Compound & Space group & Case & Method & Remark & Result \\
\hline
ZrO2:(Ga,Ta) in the polar Pca2₁ phase, on 12.5% and 12.5% of cation sites respectively & - & zero pressure, one Zr24Ga4Ta4O64 SQS & r2SCAN+rVV10 & - & density (ρ) 6.562 g/cm^3; effective infrared-active mode frequency 256 cm^-1 \\
monoclinic (P21/c) Hf0.5Zr0.5O2 with Sc on 6.25% of the cation sites and compensating vacancies on 1.56% of the O sites & - & stress-free, one quasi-random Hf15Zr15Sc2O63 cell & r2SCAN+rVV10 & - & density (ρ) 7.703 g/cm^3; effective infrared-active mode frequency 349 cm^-1 \\
wurtzite Al0.67Sc0.33N with B on 16.7% of the cation sites & - & (0001) film at +2% biaxial strain, one quasi-random Al24Sc16B8N48 cell & r2SCAN+rVV10 & - & density (ρ) 3.319 g/cm^3; effective polar phonon frequency perpendicular to the c axis 575 cm^-1; effective polar phonon frequency along the c axis 415 cm^-1 \\
Hf0.5Zr0.5O2 (polar orthorhombic Pca2₁) doped with Er on 6.25% of the cation sublattice and charge-balanced by vacancies on 1.56% of O sites & - & (001) thin film under +2% biaxial strain, one quasirandom Hf15Zr15Er2O63 supercell & r2SCAN+rVV10 & - & density (ρ) 8.037 g/cm^3; effective infrared-active mode frequency 282 cm^-1 \\
aluminum- and germanium-doped Pca2_1 HfO2 with the two dopants on 12.5% and 6.25% of the cation sites respectively and 3.12% of the O sites vacant for charge compensation & - & zero pressure, one Hf26Al4Ge2O62 SQS & r2SCAN+rVV10 & the polar phase is strongly distorted & density (ρ) 9.429 g/cm^3; effective infrared-active mode frequency 285 cm^-1 \\
Al3Sc & Pm-3m & antisite disorder, long-range order parameter 0.00, where 1 is ordered and 0 random & DFT (PBEsol) & the lattice partly rebuilt itself on relaxing; a cell changed shape, which a film might not allow & D_calc 2.92 g/cm^3; volume change relative to the perfect crystal with the same number of lattice sites (uncertainty at least 0.5 percentage points) 5.8 % \\
tetragonal (P42/nmc) ZrO2 with La on 12.5% of the cation sites and compensating vacancies on 3.12% of the O sites & - & clamped to the polar phase's (111) plane at 0% biaxial strain, in its own lowest orientation, one quasi-random Zr28La4O62 cell & r2SCAN+rVV10 & the tetragonal cell is distorted, and is tetragonal only on average & density (ρ) 6.105 g/cm^3; effective infrared-active mode frequency 221 cm^-1 \\
NiSi & Pnma & disorder due to antisite defects, LRO parameter 0.75, ordered = 1, random = 0 & DFT (PBEsol) & the lattice partly rebuilt itself on relaxing; a cell changed shape, which a film might not allow; not fully relaxed & D_calc 6.06 g/cm^3; volume change relative to the perfect crystal with the same number of lattice sites (uncertainty at least 0.5 percentage points) 0.6 % \\
polar orthorhombic (Pca21) HfO2 with Zr on 25% of the cation sites, with the dopants filling adjacent cation planes in turn, normal to the polar phase's a axis & - & stress-free, Hf24Zr8O64 cell & r2SCAN+rVV10 & - & density (ρ) 9.410 g/cm^3; effective infrared-active mode frequency 311 cm^-1 \\
CuAl2 & I4/mcm & random distribution of copper vacancies, Cu-site fraction 36%, overall site fraction 11.9/100 & DFT (PBEsol) & a cell changed shape, which a film might not allow & D_calc 3.82 g/cm^3; volume change relative to the perfect crystal with the same number of lattice sites (uncertainty at least 0.5 percentage points) -5.0 % \\
P21/c Hf0.5Zr0.5O2 with 12.5% of the cations replaced by Al, charge-balanced by O vacancies at 3.12% site concentration & - & zero pressure, one Hf14Zr14Al4O62 SQS & r2SCAN+rVV10 & - & density (ρ) 7.499 g/cm^3; effective infrared-active mode frequency 343 cm^-1 \\
tetragonal (P42/nmc) Hf0.5Zr0.5O2 with Y on 6.25% of the cation sites and compensating vacancies on 1.56% of the O sites & - & clamped to the polar phase's (001) plane at +2% biaxial strain, in its own lowest orientation, one quasi-random Hf15Zr15Y2O63 cell & r2SCAN+rVV10 & the tetragonal cell is distorted, and is tetragonal only on average & density (ρ) 7.707 g/cm^3; effective infrared-active mode frequency 343 cm^-1 \\
ZrO2:(Al,Ta) in the polar Pca2₁ phase, on 3.12% and 3.12% of cation sites respectively & - & zero pressure, one Zr30AlTaO64 SQS & r2SCAN+rVV10 & - & density (ρ) 6.116 g/cm^3; effective infrared-active mode frequency 303 cm^-1 \\
calcium- and titanium-codoped wurtzite AlN, with 8.33% and 8.33% of cation sites occupied, respectively & - & (0001) thin film under +1% biaxial strain, one quasirandom Al40Ca4Ti4N48 supercell & r2SCAN+rVV10 & - & density (ρ) 3.272 g/cm^3; effective polar phonon frequency perpendicular to the c axis 610 cm^-1; effective polar phonon frequency along the c axis 536 cm^-1 \\
Hf-substituted wurtzite AlN (cation-site fraction 12.5%) with compensating cation vacancies (cation-site fraction 4.17%) & - & zero pressure, one Al40Hf6N48 SQS & r2SCAN+rVV10 & - & density (ρ) 4.502 g/cm^3; effective polar phonon frequency perpendicular to the c axis 643 cm^-1; effective polar phonon frequency along the c axis 480 cm^-1 \\
monoclinic HfO2, space group P21/c & - & on a (101) polar-phase template at +1% epitaxial strain, each phase in its own minimum-energy orientation & r2SCAN+rVV10 & the monoclinic phase is strongly distorted & density (ρ) 9.755 g/cm^3; effective infrared-active mode frequency 198 cm^-1 \\